Within HSE06 ΔSCF on r²SCAN geometries, an O atom (neighbours Zn at 1.91 Å (which has 4 O), In at 2.06 Å (5 O), In at 2.10 Å (5 O); 2.82 Å from the defect) at interstitial H (charge -1; as H on metal; nearest metals Zn at 1.6 Å, In at 2.0 Å, Ga at 2.9 Å, Ga at 3.1 Å and In at 3.3 Å) in a-InGaZnO4 at a low density of 5.24 g/cm³ (remark: not checked against measurements; a learned potential made the glass; usually not the lowest form at this charge; without the cell's charged background, about 0.2 eV higher per unit of positive charge) is found to have a core-level O 1s binding-energy shift (relative to its element's mean in the defect-free film) of -1.52 eV.